Computed values

PBEsol on HSE06 geometries gives a Si vacancy (charge -2; 3.4 Å into the Si from the interface; nearest its centre are Si at 0.8 Å, Si at 2.1 Å and Si at 2.2 Å) in a stack of model 3 of the SiO2/Si(001) interface (remark: atoms' shifts narrowly missed their lab check; one small model of the interface) a defect-induced initial-state Si 2p CLS of a single atom at 0.8 Å from the centre of the defect of -0.04 eV, a defect-induced initial-state Si 2p CLS of a single atom at 2.1 Å from the centre of the defect of -0.82 eV, a defect-induced initial-state Si 2p CLS of a single atom at 2.2 Å from the centre of the defect of -0.43 eV, a defect-induced initial-state Si 2p CLS of a single atom at 2.3 Å from the centre of the defect of -0.78 eV, a defect-induced initial-state Si 2p CLS of a single atom at 3.0 Å from the centre of the defect of -0.40 eV and a defect-induced initial-state Si 2p CLS of a single atom at 3.4 Å from the centre of the defect of -0.80 eV. PBEsol on HSE06 geometries predicts that a C vacancy (charge +2; 3.8 Å into the 4H-SiC from the interface at the Si face (0001) of 4H-SiC; nearest its centre are Si at 2.0 Å, Si at 2.0 Å and Si at 2.0 Å) in a stack of SiO2 on the polar faces of 4H-SiC (remark: atoms' shifts narrowly missed their lab check; one small model of the interface) has a defect-induced Si 2p BE shift without final-state effects (mean of 2 atoms 2.0 Å from the defect center, lower signed value of the 2 site types there) of 1.36 eV, an initial-state Si 2p core-level shift (CLS) in binding energy due to the defect for a single atom at 2.0 Å from its centre (higher in value of 2 inequivalent sites there) of 1.41 eV, a defect-induced initial-state Si 2p CLS of a single atom at 2.2 Å from the centre of the defect of 1.32 eV, a mean defect-induced chemical shift of the carbon 1s binding energy (initial state, 2 atoms at 3.0 Å from the defect centre) of 1.03 eV, a defect-induced C 1s BE shift without final-state effects (mean of 5 atoms 3.1 Å from the defect center, lower signed value of the 2 site types there) of 1.02 eV and an average initial-state C 1s BE shift due to the defect for the 3 atoms in the higher-valued of 2 groups 3.1 Å from its center of 1.04 eV.